DFT results

* O_Al in IrAl(110) (Al/Ir-terminated, site depth 4.4 Å), oxygen relaxes away from the ideal site: RPBE on rescaled rev-vdW-DF2 geometries (remark: the same calculation in rev-vdW-DF2 missed its lab check on pure metals; a whole plane shifted sideways, so it may depend on the slab's size) substitution energy of O for Al (O referenced to gas-phase H$_{2}$O minus H$_{2}$, Al to solid Al) 6.00 eV
* Pt in place of one Si atom 1.4 Å below the Si-terminated NiSi2(111) surface: r²SCAN+rVV10 on rescaled rev-vdW-DF2 geometries (remark: the same calculation in rev-vdW-DF2 missed its lab check on pure metals) formation energy of substitutional Pt on the Si site (referenced to the elemental solids) -0.19 eV, segregation energy relative to the equivalent site 4.6 Å below the surface (negative if this site is favored) 0.36 eV
* Ta in place of one Rh atom in the top plane of the stepped Rh(211) surface: RPBE on rescaled rev-vdW-DF2 geometries (remark: the same calculation in rev-vdW-DF2 missed its lab check on pure metals) formation energy of substitutional Ta on the Rh site (referenced to the elemental solids) -1.24 eV, segregation energy relative to the equivalent site 4.5 Å below the surface (negative if this site is favored) 0.63 eV
* Ti in place of one W atom 1.5 Å below the W(100) surface: rev-vdW-DF2 (remark: this method missed its lab check on pure metals) formation energy of substitutional Ti on the W site (referenced to the elemental solids) -0.49 eV, segregation energy relative to the equivalent site 4.6 Å below the surface (negative if this site is favored) -0.02 eV
* one platinum atom incorporated on the silicon sublattice in the outermost plane of the silicon-terminated (10$\bar{1}$2) face of TaSi$_{2}$: rev-vdW-DF2 (remark: this method missed its lab check on pure metals) formation energy of substitutional Pt on the Si site (referenced to the elemental solids) 0.79 eV, segregation energy relative to the equivalent site 4.2 Å below the surface (negative if this site is favored) -0.12 eV
* Ag_Al in CoAl(110) (Al/Co-terminated, site depth 2.1 Å): BEEF-vdW on rescaled rev-vdW-DF2 geometries (remark: the same calculation in rev-vdW-DF2 missed its lab check on pure metals) formation energy of substitutional Ag on the Al site (referenced to the elemental solids) 3.12 eV, segregation energy relative to the equivalent site 4.1 Å below the surface (negative if this site is favored) 0.08 eV
* S in place of one Si atom in the top plane of the Ni/Si-terminated NiSi(111) surface, axes b < a < c: r²SCAN+rVV10 on rescaled rev-vdW-DF2 geometries (remark: the same calculation in rev-vdW-DF2 missed its lab check on pure metals) substitution energy of S for Si (S referenced to gas-phase H$_{2}$S minus H$_{2}$, Si to solid Si) -0.69 eV, segregation energy relative to the equivalent site 4.9 Å below the surface (negative if this site is favored) -1.70 eV
* Zn in place of one Si atom 0.6 Å below the Si-terminated hexagonal MoSi2(10-11) surface: r²SCAN+rVV10 on rescaled rev-vdW-DF2 geometries (remark: the same calculation in rev-vdW-DF2 missed its lab check on pure metals) formation energy of substitutional Zn on the Si site (referenced to the elemental solids) 0.46 eV, segregation energy relative to the equivalent site 4.5 Å below the surface (negative if this site is favored) -0.45 eV
* substitutional Ru atom in the topmost atomic layer of the stepped Ir(211) surface: RPBE on rescaled rev-vdW-DF2 geometries (remark: the same calculation in rev-vdW-DF2 missed its lab check on pure metals) formation energy of substitutional Ru on the Ir site (referenced to the elemental solids) 0.13 eV, segregation energy relative to the equivalent site 4.6 Å below the surface (negative if this site is favored) 0.30 eV
* Mo(111) with one Mo atom 2.5 Å below the surface replaced by B: rev-vdW-DF2 (remark: this method missed its lab check on pure metals) reaction energy of B-for-Mo substitution by BH$_{3}$ gas, with 3/2 H$_{2}$(g) and solid Mo as by-products -0.06 eV, segregation energy relative to the equivalent site 5.2 Å below the surface (negative if this site is favored) -1.16 eV
* Ru substituting for one Si atom at a depth of 1.9 Å in Si-terminated NbSi$_{2}$(10$\bar{1}$2): BEEF-vdW on rescaled rev-vdW-DF2 geometries (remark: the same calculation in rev-vdW-DF2 missed its lab check on pure metals) formation energy of substitutional Ru on the Si site (referenced to the elemental solids) 1.28 eV, segregation energy relative to the equivalent site 4.1 Å below the surface (negative if this site is favored) -0.55 eV
* Al occupying a single Ta vacancy 4.0 Å below the Al$_{3}$Ta(110) surface with Al termination: RPBE on rescaled rev-vdW-DF2 geometries (remark: the same calculation in rev-vdW-DF2 missed its lab check on pure metals) formation energy of substitutional Al on the Ta site (referenced to the elemental solids) 1.88 eV
* As in place of one Ni atom 0.7 Å below the Ni-terminated δ-Ni2Si(100) surface, axes b < a < c, As relaxes off the site: rev-vdW-DF2 (remark: this method missed its lab check on pure metals; the clean slab may be magnetic) substitutional formation energy E$_{f}$ (μ_As from gaseous AsH$_{3}$ minus 3/2 H$_{2}$, μ_Ni from ferromagnetic solid Ni) -0.67 eV
* substitutional B at the Zr site 4.6 Å below the Si-terminated ZrSi$_{2}$(021) surface, axes c < a < b, B relaxes off the site: rev-vdW-DF2 (remark: this method missed its lab check on pure metals; a host atom moved far off its site; metastable, as the impurity lies lower away from the site) reaction energy of B-for-Zr substitution by BH$_{3}$ gas, with 3/2 H$_{2}$(g) and solid Zr as by-products 4.46 eV
* one iodine atom incorporated on the scandium sublattice of Al$_{3}$Sc at 0.2 Å below the Al/Sc-terminated (111) face, iodine relaxes away from the ideal site: r²SCAN+rVV10 on rescaled rev-vdW-DF2 geometries (remark: the same calculation in rev-vdW-DF2 missed its lab check on pure metals) substitution energy ΔE$_{sub}$ (I source: HI gas minus 0.5 H$_{2}$, Sc sink: solid Sc) 0.68 eV, segregation energy relative to the equivalent site 4.9 Å below the surface (negative if this site is favored) -5.18 eV
* In in place of one Al atom in the top plane of the Al-terminated RuAl(100) surface: BEEF-vdW on rescaled rev-vdW-DF2 geometries (remark: the same calculation in rev-vdW-DF2 missed its lab check on pure metals) reaction energy of In-for-Al substitution by InH$_{3}$ gas, with 3/2 H$_{2}$(g) and solid Al as by-products -1.27 eV, segregation energy relative to the equivalent site 5.8 Å below the surface (negative if this site is favored) -1.41 eV